A defect pair of Sc on the Hf site and Ta on the Hf site in monoclinic HfO2 (space group P2_1/c, No. 14) (charge +1, spin 1/2, about C1 symmetry, nucleus: Hf with 7 O at 2.04 to 2.24 Å, 2.24 Å from the atom with the most spin) was studied in DD-PBE0 on HSE06 geometries, where its net spin on the atom (in its Voronoi cell) equals -0.011 electrons.